DFT results

silicon (100) surface in the 2×1 reconstruction with one chlorine atom bonded to each dimer atom, surface Si atom (bonded to Cl and 2 Si, and to O of the adsorbate; 1.9 Å below the adsorbate-free surface's top heavy atom) beside reacted MeCHO (inserted into a surface Si-Si bond), coverage 0.85 per nm² by r²SCAN ΔSCF on r²SCAN+rVV10 geometries (remark: other products may be lower) => core-level Si 2p3/2 binding energy (from the vacuum level of the adsorbate-free surface, calibrated to one measured line) 106.42 eV, core-level Si 2p3/2 binding-energy shift (relative to the substrate's own line) 1.49 eV, initial-state part of the Si 2p3/2 shift (relative to the substrate's own line) 0.92 eV, final-state (screening) part of the Si 2p3/2 shift (relative to the substrate's own line) 0.57 eV
amorphous SiO2 with 4.1 OH groups/nm², Si atom (in Cl5Si2; bonded to 2 Cl and Si, and to O of the surface) of the adsorbed product of the step O-H* + Si2Cl6 → O-Si(SiCl3)Cl2* + HCl (SiCl3 = trichlorosilyl), coverage 0.69 per nm² by r²SCAN ΔSCF on r²SCAN+rVV10 geometries (remark: its lab check passed, but had no case like this; one small patch, and a learned potential made the glass; the surface is metastable, as it has a lower form; the product may have lower forms) => core-level Si 2p3/2 binding energy (from the vacuum level of the adsorbate-free surface, calibrated to one measured line) 108.57 eV, core-level Si 2p3/2 binding-energy shift (relative to the substrate's own line) -0.29 eV, initial-state part of the Si 2p3/2 shift (relative to the substrate's own line) 0.28 eV, final-state (screening) part of the Si 2p3/2 shift (relative to the substrate's own line) -0.57 eV